Calculated properties

Task: estimate the r2SCAN+rVV10 result for LaAg2Bi2 (No. 63).
Answer: average QTAIM charge of La 1.47 e, average QTAIM charge of Ag -0.14 e and average QTAIM charge of Bi -0.59 e

Q: What does r²SCAN give for RbSO4F (No. 2)?
A: The average QTAIM charge of Rb is 0.93 e, the average QTAIM charge of S is 3.95 e, the average QTAIM charge of O is -1.16 e and the average QTAIM charge of F is -0.23 e.

Q: What does r²SCAN give for ZrIr2Pd (No. 123)?
A: The average QTAIM charge of Zr is 1.84 e, the average QTAIM charge of Ir is -0.73 e and the average QTAIM charge of Pd is -0.38 e.

Q: What does r2SCAN+rVV10 give for La6Ge2AsSe3 (No. 12)?
A: The average QTAIM charge of La is 1.61 e, the average QTAIM charge of Ge is -1.86 e, the average QTAIM charge of As is -1.74 e and the average QTAIM charge of Se is -1.40 e.